First-principles data

crystal; system; functional; remark; energy change upon passivation, with atoms supplied by or released as Cl2 molecules and the Fermi energy at the center of the In0.5Ga0.5As bandgap (negative when exothermic) [eV]; passivation reaction energy (negative if exothermic) from HCl, releasing 1/2 H2, Fermi level at mid-gap of In0.5Ga0.5As [eV]
As dangling bond (backed by one As, one Ga and one In) with added Cl near the interface of Al2O3 on As-terminated In0.5Ga0.5As(001); 1.3 Å inside In0.5Ga0.5As from interface 2, where its bottom As-terminated (001) surface meets Al2O3; DFT (r2SCAN); "one site in one model; the site was built around H, so may be tight; a lower structure may be missing; the passivant doesn't stay bonded at the defect; the defect moves or rebonds away from this site; not checked against measurements"; -1.22; -0.25